| Formula | Case | Theory | Remark | Result |
|---|---|---|---|---|
| bare Cu(111) | reaction C6H13S* + H2O → HexSH + OH* at a full inhibitor layer of hexanethiol (bound by HexSH → C6H13S* + ½ H2; 6.1 per nm²), 1.48 nm² cell | RPBE//r2SCAN+rVV10 | r2SCAN+rVV10 missed its lab check on layers' densities and losses | reaction energy to the adsorbed products, relative to the separated reactants 2.02 eV; reaction energy between isolated reactants and isolated products -0.42 eV; E<sub>des</sub> of the gaseous product -2.44 eV |
| the reaction CH3CHCHC* → CH2CHCHC* + H* on Si-terminated CoSi2(111) | - | RPBE//rev-vdW-DF2 | - | activation barrier relative to the adsorbed reactant 1.22 eV |
| reaction Rh(acac)(cod)* → Rh(CH3C(O)CHC(CH2)O)(cod)* + H* on Rh(111) precovered with 1.3 acac per nm² | 1.57 nm² cell, acac: acetylacetonate, cod: 1,5-cyclooctadiene | harmonic transition-state theory on RPBE//rev-vdW-DF2 | may be too fast, as any rise to the separated fragments isn't counted; the reactant is unbound in this method, so this means little | base-10 logarithm of the forward reaction rate constant in s⁻¹ at 200 °C 7.0; base-10 logarithm of the forward reaction rate constant in s⁻¹ at 300 °C 8.0; base-10 logarithm of the forward reaction rate constant in s⁻¹ at 400 °C 8.7 |
| the aqueous reaction NH2OH + Si(OH)(NHSiH3)3 → Si(OH)(ONH2)(NHSiH3)2 + SiH3(NH2) | undissociated molecules at 1 mol/L in pure water, no explicit solvent | LC-ωPBE-D3(BJ)/SMD//B3LYP-D4 | checked against only a few measurements | ΔG of reaction (25 °C) -17.0 kJ/mol |
| unsupported MgO(110) film (NaCl structure, Fm-3m, 10 cation layers) | 2×2 cell, with 1 × (O replaced by 2 F) on each face per 50 Å² cell | one-shot HSE06 on r2SCAN+rVV10 orbitals and geometries | not checked against measurements | surface energy (mean of both faces, relative to the crystal and free HF and H2O at 0 K) 1.25 J m-2; energy relative to the bulk rock salt (Fm-3m) phase and free HF and H2O at 0 K 193.3 meV per cation; surface reaction energy for HF on the bare film, per O swapped for 2 F with H<sub>2</sub>O eliminated (negative if downhill) -3.593 eV; change in ionization potential relative to the bare film (from the bulk VBM, averaged over both surfaces) 0.96 eV |
| CH<sub>2</sub>OH on Al-terminated RuAl(100) | - | RPBE//rev-vdW-DF2 | the same calculation in rev-vdW-DF2 missed its lab check | formation energy (gas-phase references: CH<sub>4</sub>, H<sub>2</sub>O, H<sub>2</sub>) 1.12 eV |
| gas-phase ion-pair formation e⁻ + Bi(NMe2) → Bi⁺ + NMe2⁻ + e⁻ | - | ωB97M-V//ωB97X-D3(BJ) | not checked against measurements; a ground state's spin is unsure; an atom's spin-orbit lowering may be too small | reaction threshold energy from thermochemistry at 0 K 8.31 eV |
| pristine TiN(100) against an amorphous HfO<sub>2</sub> surface carrying 6.7 OH groups per nm² | initial uptake of tetrakis(dimethylamido)hafnium after the inhibitor (dimethylamino)trimethylsilane (100 Pa; a layer with a one-molecule gap in each cell wherever it stays), precursor at 10 Pa | transition-state theory on rev-vdW-DF2//r2SCAN+rVV10 (no better than guessing on published processes) | this method missed its lab check on sticking probabilities; first steps on ideal surfaces, not a film's selectivity; one patch of a glass that a learned potential made; this approach missed its lab check on selectivity; uptake on HfO2 is rough; uptake on TiN(100) may be too high | log10(rate on TiN(100) / rate on HfO<sub>2</sub>) at 150 °C 3.1; log10(rate on TiN(100) / rate on HfO<sub>2</sub>) at 250 °C 4.3 |
| model SiOCH: methylated a-SiO<sub>2</sub>, 2.8 Si-CH<sub>3</sub> nm⁻², 1.4 OH nm⁻² | reaction Ru(dmbd)(CO)3 → Ru(dmbd)(CO)2* + CO (Ru(dmbd)(CO)3 = tricarbonyl(2,3-dimethylbutadiene)ruthenium) at a full inhibitor layer of bis(dimethylamino)dimethylsilane (bound by SiMe2(NMe2)2 + H* → SiC4H12N* + C2H7N; 0.7 per nm²), 1.45 nm² cell | ωB97M-V//r2SCAN+rVV10 | not checked against measurements; from a constrained structure, not a true saddle; one patch of a glass that a learned potential made; the constraint may raise the top; the slab may have a lower form; the true top may be higher | transition-state energy relative to the separated reactants 2.04 eV; activation barrier relative to the adsorbed state 2.72 eV; shift of the transition-state energy by the inhibitor, inhibited less uninhibited surface, each at its best site 1.11 eV |
| ion-pair production in the gas phase (e + SiBr<sub>2</sub>I → SiBr<sub>2</sub>⁺ + I⁻ + e) | - | CCSD(T)//ωB97X-D3(BJ) | not checked against measurements | reaction threshold energy from thermochemistry at 0 K 7.67 eV |
| beta-carborundum | P–vacancy complex (PSi–VC), in its lowest form at each charge | DFT-HSE06 | it may have changed its form; not checked against measurements | thermodynamic transition level +1/0 above the valence band edge for -2% biaxial strain on (001), in the most stable defect orientation 2.013 eV |
| amorphous In-Ga-Zn-O (In:Ga:Zn = 1:2:1) | Zn atom (neighbours O at 1.91, 1.94 and 2.00 Å; H at 1.71 Å; nearest metal Ga at 2.86 Å; 1.71 Å from the defect) at an O vacancy holding two H (charge +2; as one H on metal and a hydroxyl; the missing O was bonded to 1 Ga and 3 Zn; nearest metals Zn at 1.8 Å, Zn at 1.9 Å, Zn at 2.1 Å, Ga at 2.4 Å and In at 3.4 Å) | DFT-r2SCAN | not checked against measurements; a learned potential made the glass; without the cell's charged background, about 0.2 eV higher per unit of positive charge; with the core hole its sign may differ | initial-state Zn 1s core-level binding energy shift relative to the Zn average in the defect-free film 0.72 eV; ΔE<sub>B</sub>(Zn 1s, initial state) with respect to the same site in the defect-free cell 0.96 eV |